Computed values

compound & case & method & remark & ¹⁷O quadrupole coupling C_Q (eQV_zz/h) [MHz] & EFG asymmetry parameter η \\
\hline
amorphous In2O3 & O atom (bonded to 3 In; to 4 In without the defect; 1.98 Å from the defect) at an O vacancy (charge 0; the missing O was bonded to 4 In; nearest metals In at 1.8 Å, In at 2.2 Å, In at 2.9 Å, In at 3.0 Å and In at 3.1 Å) & r²SCAN & such values missed their lab check; a learned potential made the glass; it may ionize in a larger cell; includes a lasting rearrangement of the glass & -3.52 & 0.87 \\